DFT results

We ran GGA-PBEsol on Pt (Fm-3m, cubic) (fully relaxed (111)[-1-12] shear deformation) (remark: sensitive to the electronic smearing; past the first instability in r2SCAN) and found that its shear component of the Cauchy stress at an imposed shear strain of 21% is 5.96 GPa.

When AlN (P63mc) (wurtzite structure, in shear on (0001) along [2-1-10], other stresses relaxed) is calculated with GGA-PBEsol, the shear component of the Cauchy stress at an imposed shear strain of 21% is 16.9 GPa, the shear component of the Cauchy stress at an imposed shear strain of 24.5% is 17.5 GPa, the shear component of the Cauchy stress at an imposed shear strain of 28% is 17.2 GPa and the shear component of the Cauchy stress at an imposed shear strain of 31.5% is 15.7 GPa.

We ran r²SCAN on an ordered alloy with B substituting for 1 of 16 Si atoms in Si (Fd-3m, cubic) (charge-neutral Si15B cell with F-43m symmetry, sheared on the (111) plane in the [11-2] direction, remaining stresses relaxed to zero) and found that its shear component of the Cauchy stress at an imposed shear strain of 21% is 8.55 GPa, its shear component of the Cauchy stress at an imposed shear strain of 24.5% is 9.01 GPa, its shear component of the Cauchy stress at an imposed shear strain of 28% is 9.20 GPa, its shear component of the Cauchy stress at an imposed shear strain of 31.5% is 9.51 GPa, its shear component of the Cauchy stress at an imposed shear strain of 35% is 9.64 GPa and its shear component of the Cauchy stress at an imposed shear strain of 38.5% is 9.45 GPa.

We ran r²SCAN on SiO2 (P3121, trigonal) (trigonal α-quartz lattice, (01-11)[-12-1-3] shear loading, other strains unconstrained) (remark: the indices depend on the axes' setting, which may be turned 180° about c from the usual one) and found that its shear component of the Cauchy stress at an imposed shear strain of 21% is 6.90 GPa, its shear component of the Cauchy stress at an imposed shear strain of 24.5% is 8.47 GPa, its shear component of the Cauchy stress at an imposed shear strain of 28% is 10.2 GPa, its shear component of the Cauchy stress at an imposed shear strain of 31.5% is 11.7 GPa, its shear component of the Cauchy stress at an imposed shear strain of 35% is 13.3 GPa and its shear component of the Cauchy stress at an imposed shear strain of 38.5% is 14.6 GPa.

We ran GGA-PBEsol on Mo (Im-3m, cubic) (fully relaxed (110)[1-11] shear deformation) and found that its shear component of the Cauchy stress at an imposed shear strain of 1.4% is 1.96 GPa, its shear component of the Cauchy stress at an imposed shear strain of 3.5% is 4.81 GPa, its shear component of the Cauchy stress at an imposed shear strain of 7% is 9.12 GPa, its shear component of the Cauchy stress at an imposed shear strain of 10.5% is 12.8 GPa, its shear component of the Cauchy stress at an imposed shear strain of 14% is 15.2 GPa and its shear component of the Cauchy stress at an imposed shear strain of 17.5% is 16.5 GPa.

When CoSi2 (Fm-3m) (fluorite-type structure, under a constant hydrostatic pressure of 4 GPa, in shear on (001) along [110], other stresses relaxed, stress and strain counted from the hydrostatic state) is calculated with r²SCAN (remark: the structure may change to another form before the highest stress; past the first instability in r2SCAN), the shear component of the Cauchy stress at an imposed shear strain of 14.9% is 11.8 GPa, the shear component of the Cauchy stress at an imposed shear strain of 15.8% is 11.8 GPa, the shear component of the Cauchy stress at an imposed shear strain of 16.6% is 12.1 GPa, the shear component of the Cauchy stress at an imposed shear strain of 17.5% is 13.0 GPa, the shear component of the Cauchy stress at an imposed shear strain of 21% is 17.3 GPa and the shear component of the Cauchy stress at an imposed shear strain of 24.5% is 21.4 GPa.

We ran r²SCAN on WSi2 (I4/mmm, tetragonal) (C11b phase, pure shear stress on the (010) plane in the [100] direction) (remark: past the first instability in r2SCAN) and found that its shear component of the Cauchy stress at an imposed shear strain of 17.5% is 31.6 GPa, its shear component of the Cauchy stress at an imposed shear strain of 21% is 34.9 GPa, its shear component of the Cauchy stress at an imposed shear strain of 24.5% is 37.0 GPa, its shear component of the Cauchy stress at an imposed shear strain of 28% is 37.9 GPa, its shear component of the Cauchy stress at an imposed shear strain of 29.8% is 37.7 GPa and its shear component of the Cauchy stress at an imposed shear strain of 31.5% is 35.6 GPa.

We ran RPBE on Nb (Im-3m) (in shear on (001) along [100], other stresses relaxed) and found that its shear component of the Cauchy stress at an imposed shear strain of 21% is 8.33 GPa, its shear component of the Cauchy stress at an imposed shear strain of 24.5% is 10.5 GPa, its shear component of the Cauchy stress at an imposed shear strain of 28% is 12.2 GPa and its shear component of the Cauchy stress at an imposed shear strain of 29.8% is 12.7 GPa.